zincblende boron monophosphide was studied in LAK, where its TO phonon at Γ equals 827 cm⁻¹. Experiment gives BP (F-43m) a zone-centre TO phonon of 24.6 THz.

Within PBE+D3, zircon-type erbium(III) phosphate (remark: the highest polar mode's) is found to have a TO phonon at Γ of 1032 cm⁻¹.

wurtzite zinc monoxide (P6₃mc, hexagonal) was studied in r2SCAN+rVV10 (remark: the highest polar mode's), where its TO phonon at Γ equals 406 cm⁻¹. Measurements on it find a zone-centre TO phonon of 410 cm⁻¹ (wurtzite, E1, bulk, Raman).

Within r2SCAN0, cubic silver orthomolybdate (remark: the highest polar mode's) is found to have a TO phonon at Γ of 819 cm⁻¹.

tetragonal rutile tin(IV) oxide was studied in r2SCAN+D3 (remark: the highest polar mode's), where its TO phonon at Γ equals 607 cm⁻¹.

YAG (Y3Al5O12) (Ia-3d) was studied in DFT-r2SCAN (remark: the highest polar mode's), where its TO phonon at Γ equals 790 cm⁻¹.

Within PET-OMAD, harmonic, on a structure that the potential relaxed and DFT didn't, rock-salt MgS (Fm-3m) is found to have a TO phonon at Γ of 251 cm⁻¹. In experiments on it, the zone-centre TO phonon is 251 cm⁻¹ (NaCl type).

fluorite-type barium difluoride was studied in revTPSS, where its TO phonon at Γ equals 174 cm⁻¹. In the lab, it shows a zone-centre TO phonon of 181 cm⁻¹ (fluorite, far-IR reflectance).

CaF₂ (calcium difluoride) (Fm3̄m, cubic) was studied in r2SCAN+D3, where its TO phonon at Γ equals 269 cm⁻¹. Experiment gives CaF2 (Fm-3m) a zone-centre TO phonon of 257 cm⁻¹ (fluorite, F1u mode, infrared).

zincblende zinc monoselenide was studied in PBE0, where its TO phonon at Γ equals 203 cm⁻¹. Measurements on it find a zone-centre TO phonon of 209 cm⁻¹ (zincblende, bulk sample).

3C-SiC (F-43m) was studied in PET-MAD, harmonic, on a structure that the potential relaxed and DFT didn't, where its TO phonon at Γ equals 755 cm⁻¹. In the lab, SiC (F-43m) shows a zone-centre TO phonon of 793 cm⁻¹ (3C (zincblende), inelastic X-ray scattering).

m-lanthanum orthovanadate was studied in r2SCAN+D3 (remark: the highest polar mode's), where its TO phonon at Γ equals 889 cm⁻¹.